DFT results

| Formula | Space group | Functional | Remark | Energy of mixing from Ba3HfZr2O9 and Ba3HfTi2O9 in the P-3m1 structure [meV/atom] |
|---|---|---|---|---|
| trigonal Ba₃HfZrTiO₉ | P3m1 | DFT-r2SCAN | doubtful: the cell and its end members may not have kept one structure | 0.227 |